Compound  Space group  Method  Bulk modulus B [GPa]
MnLi3O4  Pnma  r2SCAN+U  68
ErRu3O9  R-3m  r2SCAN  121
OsHf  Pm-3m  r2SCAN+rVV10  242
Zn2TeSe  I-42d  r2SCAN+rVV10  59
Mn2B5  C2/m  PBEsol  295
MgLiH3  R-3  r2SCAN  38
MnVYLuC3  Cm  r2SCAN  130
PtRh11CrMo3  Amm2  PBEsol  295
NiMnO3  C2/m  r2SCAN  181
Ni2Mn3Si  Fd-3m  r2SCAN  135
PtPdMn  Pmmm  r2SCAN  179
OsWZr  Imma  r2SCAN  250